compound	space group	case	theory	net magnetic moment of the vacancy supercell relative to the pristine supercell [Bohr magnetons]
Cu13 Nb6 O36 Ta6	C2/m, #12	neutral V_O	DFT (r2SCAN)	0.02
W2NiPt3	Pmmm	neutral W vacancy	DFT (r2SCAN)	0.00